Calculated properties

## Ce16Cu2Zr3O40 (space group I4/m, tetragonal)
r²SCAN results
largest atomic moment: 0.57 μB
magnetisation: 0.00 T
lead of parallel spins over the best other order: -1 meV per magnetic atom

## Al2GeS4 (space group P-3m1, trigonal)
r2SCAN+rVV10 results
net moment: 0.00 μB/atom

## Y2Bi12PtRuO24 (space group P-1)
r²SCAN results
energy of formation: -1.51 eV/atom

## Gd7Cu16ZnO32 (space group P2, monoclinic)
r²SCAN results
volume: 10.9 Å³/atom

## Ti2Tl2C (space group P-3m1, trigonal)
r2SCAN+rVV10 results
energy of formation: -0.43 eV/atom

## (132) Ga2Ge2O7 surface (space group C2/m, monoclinic)
r²SCAN results
surface energy: 0.85 J/m2

## MgIn3As3Te (space group C2/m, monoclinic)
r2SCAN+rVV10 results
density: 5.11 g/cm³
cohesive energy: 3.13 eV/atom
states at Fermi level: 0.156 per eV per atom

## Zr5Te4 (space group I4/m, tetragonal)
r²SCAN results
elongation of the equilibrium shape: 2.1
flatness of the equilibrium shape: 1
share of the equilibrium shape on its main form of face: 73 %
mean surface energy of the equilibrium shape: 0.63 J/m²
formation energy of a 5 nm particle: -0.814 eV per atom
sphericity of the equilibrium shape: 0.82